Simulation summary

gaseous SnF4(OMe2) / PBE0-D3(BJ) / Sn-F bond distance, center to ligand: 1.904 angstrom / Sn-O bond distance, center to ligand: 2.249 angstrom / partial charge on the central Sn from IAO population analysis: 2.16 e / atoms-in-molecules (AIM) charge of the central Sn atom: 2.74 e
gaseous SnF3Cl / PBE0-D3(BJ) / Sn-F bond distance, center to ligand: 1.884 angstrom / Sn-Cl bond distance, center to ligand: 2.264 angstrom / partial charge on the central Sn from IAO population analysis: 2.00 e / atoms-in-molecules (AIM) charge of the central Sn atom: 2.56 e
gaseous SnF2I, name: difluoroiodotin / ωB97X-D3(BJ) / Sn–F distance (center to ligand): 1.917 angstrom / distance between Sn and I: 2.647 angstrom / F-Sn-F bond angle: 101 ° / fluorine–tin–iodine angle: 109 °
gaseous SnF2Cl, name: chlorodifluorotin / ωB97X-D3(BJ) / Sn–F distance (center to ligand): 1.913 angstrom / distance between Sn and Cl: 2.309 angstrom / chlorine–tin–fluorine angle: 108 ° / F-Sn-F bond angle: 104 °